DFT results

zinc-blende BP (F-43m), Bi on P's site
functional: DD-RSH-CAM
remark: this charge state isn't settled
distance from the Bi atom to its nearest neighbour, B (charge +1): 2.19 Å
displacement of the Bi atom from the lattice site (charge +1): 0.03 Å
distance from the Bi atom to its nearest neighbour, B (charge 0): 2.18 Å
displacement of the Bi atom from the lattice site (charge 0): 0.02 Å